Crystal, Functional, Remark, Reaction energy for separately adsorbed reactants and products [eV]
the reaction CH2CHCHCH2O* + O* → CH2CHCCH2O* + OH* on Ru(10-15), r²SCAN+rVV10//rev-vdW-DF2, not checked against measurements, 0.26